Calculated properties

LDA run on AlGa3In3N8Y [Pm, #6] finished: energy of mixing from In4Ga3AlN8 and Y4Ga3AlN8 in the Pm structure = 6.059 meV/atom